First-principles data

Within PBEsol, SrEu₄Mg (P4/mmm, no. 123) (on the lattice of SrCa4Mg) is found to have a theoretical bandgap energy of 0.00 eV.

Within HSE06, Cu₂CdGeSe₂Te₂ (C2, no. 5) (-1.6% biaxial strain in the (010) plane) is found to have a theoretical bandgap energy of 0.82 eV.

In₄Al₃N₂As₅ (R3m, no. 160) was studied in PET-OMat-S (machine-learned potential) (remark: without LO-TO splitting), where its highest optical phonon frequency at Γ equals 687 cm⁻¹.

Within r²SCAN, LaNi₂Ge (Cmcm, no. 63) (+1.6% biaxial strain in the (001) plane, other dimensions held) is found to have a density of states within about 0.2 eV of the Fermi energy of 0.716 states/eV per atom, a strain energy E_s of 6.552 meV atom⁻¹ and an avg. in-plane stress (+ = tension) of 3.582 GPa.

Within PBEsol, Cu₂InAlS₂TeSe (P1, no. 1) is found to have a theoretical bandgap energy of 0.53 eV.

Within HSE06, Pr₂Zr₂O₅S₂ (I4/mmm, no. 139) (-3% biaxial strain in the (001) plane) is found to have a net magnetic moment μ of 0.36 Bohr magnetons per atom.

MgHg₂ZnTe₄ (P-4m2, no. 115) (+1% uniaxial strain along [001], other dimensions held) was studied in DD-RSH-CAM, where its theoretical minimum direct band gap equals 1.262 eV.

Al5Cd (Pmma) (on the lattice of Al5Zn) was studied in r2SCAN-L, where its density of states within about 0.4 eV of the Fermi energy equals 0.350 states/eV per atom.

Within r²SCAN, SbAlO₃ (R3m, no. 160) is found to have a formation enthalpy of -2.31 eV/atom.

Within HSE06, Rh₇Au₂ (P-31m, no. 162) is found to have a theoretical bandgap energy of 0.00 eV.

Within PBEsol, Mn₆B₂Si (Immm, no. 71) (-1.6% biaxial strain in the (100) plane) is found to have an average volume per atom of 9.1 Å3/atom.

Heusler HfNi₂Sn was studied in HSE06, where its density of states within about 0.2 eV of the Fermi energy equals 0.335 states/eV per atom, its Fermi-surface average of v_F equals 5.466 10⁵ m/s, its isotropic shear modulus μ (Hill approximation) equals 62.38 GPa, its isotropic Young's modulus in the Voigt–Reuss–Hill (VRH) scheme equals 166.4 GPa, its elastic modulus C11 equals 216.6 GPa and its elastic modulus C12 equals 142.1 GPa.